DFT results

Crystal, Case, Functional, Remark, Result
NH3* → NH2* + H* on Mo(321) already carrying 2.7 × 10¹⁴ CH2CHCH2/cm², 1.11 nm² cell, RPBE//rev-vdW-DF2, any barrier to entering the layer is left out, energy of the transition state relative to the gas-phase reactant 0.51 eV
the reaction CH3OH* → CH2OH* + H* on Ru(0001) precovered with 1.3 dmpd per nm², "1.59 nm² cell, dmpd: 2,4-dimethylpentadienyl", r²SCAN+rVV10//rev-vdW-DF2, the same calculation in rev-vdW-DF2 missed its lab check on clean surfaces' barriers; any barrier to entering the layer is left out, energy of the transition state relative to the gas-phase reactant -0.12 eV
reaction Rh(MeCp)(chd)* → Rh(cyclo[CH2CHCHCHCHCH])(MeCp)* + H* on Rh(111) precovered with 7.6 CO per nm², "1.57 nm² cell, chd: 1,3-cyclohexadiene", RPBE//rev-vdW-DF2, "the barrier may be too high, as the path starts above the reactants' lowest state; any barrier to entering the layer is left out", energy of the transition state relative to the gas-phase reactant 1.02 eV
the reaction SiH3Cl* → SiH2Cl* + H* on Si-terminated MnP-type RhSi(011) (axes b < a < c) precovered with 8.8 Cl per nm², 1.58 nm² cell, RPBE//rev-vdW-DF2, -, energy of the transition state relative to the gas-phase reactant 1.76 eV
the reaction Ir(EtCp)(cod)* → Ir(cod)* + (EtCp)* on Ir(211) precovered with 1.1 (EtCp) per nm², "1.82 nm² cell, cod: 1,5-cyclooctadiene", optB88-vdW//rev-vdW-DF2, "the same calculation in rev-vdW-DF2 missed its lab check on clean surfaces' barriers; the barrier may be far too high, as the path may not begin at the reactant's lowest pose; the layer rearranges into a higher form than its reference, and a lower one may exist; the search may have missed a lower arrangement of the layer; the path may rise further; any barrier to entering the layer is left out; only an estimate, as no saddle converged", energy of the transition state relative to the gas-phase reactant -0.71 eV
the reaction Si3H8* → SiH3SiH2SiH2* + H* on Si-terminated tetragonal WSi2(112) precovered with 14.5 Si per nm², 1.24 nm² cell, optB88-vdW//rev-vdW-DF2, "the same calculation in rev-vdW-DF2 missed its lab check on clean surfaces' barriers; the barrier may be far too high, as the path may not begin at the reactant's lowest pose; the search may have missed a lower arrangement of the layer", "energy of the transition state relative to the gas-phase reactant -0.21 eV; energy of the transition state less that on the clean surface, both relative to the gas 0.07 eV"
reaction Sc(Me-amd)3* → Sc(CH3NC(CH3)NCH2)(Me-amd)2* + H* on Al/Sc-terminated Al3Sc(111) precovered with 10.3 Sc per nm², "2.03 nm² cell, Me-amd: N,N'-dimethylacetamidinate", rev-vdW-DF2, "this method missed its lab check on clean surfaces' barriers; the barrier may be too high, as the path starts above the reactants' lowest state; the surface itself rearranges", energy of the transition state relative to the gas-phase reactant -6.45 eV
reaction SiH3N(CH3)2* → N(CH3)2* + SiH3* on Ru/Si-terminated CsCl-type RuSi(110) precovered with 2.1 tmm per nm², "0.97 nm² cell, tmm: trimethylenemethane", optB88-vdW//rev-vdW-DF2, "the same calculation in rev-vdW-DF2 missed its lab check on clean surfaces' barriers; the layer rearranges into a higher form than its reference, and a lower one may exist; only an estimate, as no saddle converged", "energy of the transition state relative to the gas-phase reactant -0.12 eV; energy of the transition state less that on the clean surface, both relative to the gas 0.80 eV"
reaction AlH3(N(CH3)3)* → AlH2(N(CH3)3)* + H* on Al/Ni-terminated NiAl(110) precovered with 3.0 Me-amd per nm², "1.64 nm² cell, Me-amd: N,N'-dimethylacetamidinate", RPBE//rev-vdW-DF2, getting through the layer probably has a higher barrier, energy of the transition state relative to the gas-phase reactant 2.49 eV